Simulation summary

a 1.5% tensile-strained H/Si4/H film with a sheet electron concentration of 16×10¹² cm⁻² was studied in DFT-r2SCAN, where its Stark shift of the gap equals -33 meV, its gate voltage equals 2.03 V and its capacitance-equivalent thickness equals 1.74 nm. Within VASP (PBE, rigid bands), Br|Ge1Si1|CN at −1% strain with 25×10¹² electrons per cm² is found to have a Stark shift of the gap of 64 meV, a gate voltage of 1.71 V and a capacitance-equivalent thickness of 1.38 nm. Within Quantum ESPRESSO (PBE, charged gate), Br/Ge1Si1/H with 0.5% tensile strain and electron doping of 1.5×10¹³ cm⁻² is found to have a Stark shift of the gap of 46 meV. Within our DFT code (LDA, rigid bands), H|Ge3|H at +1% strain with 6×10¹² holes per cm² is found to have a Stark shift of the gap of -13 meV, a gate voltage of -0.585 V and a capacitance-equivalent thickness of 1.79 nm. Within our DFT code (LDA, charged gate), CN|Si6|H at −3% strain with 11×10¹² electrons per cm² is found to have a Stark shift of the gap of -60 meV, a gate voltage of -3.01 V and a capacitance-equivalent thickness of 1.81 nm. H|Ge2Si1|H at −2% strain with 15×10¹² electrons per cm² was studied in our DFT code (LDA, rigid bands), where its Stark shift of the gap equals 72 meV, its gate voltage equals 2.11 V and its capacitance-equivalent thickness equals 1.67 nm. Within Quantum ESPRESSO (PBE, charged gate), 2% tensile-strained Cl–Si1Ge2Si1–CN with a 2D electron concentration of 2.5×10¹³ cm⁻² is found to have a Stark shift of the gap of -59 meV, a gate voltage of 1.60 V and a capacitance-equivalent thickness of 1.59 nm. H|Si2|Br at +1% strain with 5×10¹² holes per cm² was studied in our DFT code (LDA, charged gate), where its Stark shift of the gap equals -39 meV, its gate voltage equals -0.693 V and its capacitance-equivalent thickness equals 1.81 nm. Within our DFT code (LDA, charged gate), CN|Si3Ge1|H with 20×10¹² holes per cm² is found to have a Stark shift of the gap of -116 meV. Within VASP (PBE, rigid bands), CN|Ge2Si1|H at −0.48% strain with 6×10¹² electrons per cm² is found to have a Stark shift of the gap of 71 meV, a gate voltage of -2.79 V and a capacitance-equivalent thickness of 1.84 nm. Within VASP (PBE, rigid bands), the H/Si2Ge2/CH3 slab with −3% strain and hole doping of 16.5×10¹² cm⁻² is found to have a Stark shift of the gap of -125 meV. Within VASP (PBE, rigid bands), CH3|Si4|CH3 at −2% strain with 5×10¹² holes per cm² is found to have a Stark shift of the gap of -34 meV, a gate voltage of 0.597 V and a capacitance-equivalent thickness of 1.84 nm. Within our DFT code (LDA, rigid bands), F|Ge3|Br at −0.7% strain with 8×10¹² holes per cm² is found to have a Stark shift of the gap of -30 meV. H|Si2|Cl at +0.5% strain with 17×10¹² holes per cm² was studied in DFT-r2SCAN, where its Stark shift of the gap equals -31 meV, its gate voltage equals -1.68 V and its capacitance-equivalent thickness equals 1.73 nm. H|Si2Ge1Si2|CH3 at −2.3% strain with 16.5×10¹² holes per cm² was studied in VASP (PBE, rigid bands), where its Stark shift of the gap equals -33 meV. CN|Si1Ge1Si1|F with 20×10¹² holes per cm² was studied in DFT-r2SCAN, where its Stark shift of the gap equals 5 meV, its gate voltage equals -5.89 V and its capacitance-equivalent thickness equals 1.80 nm.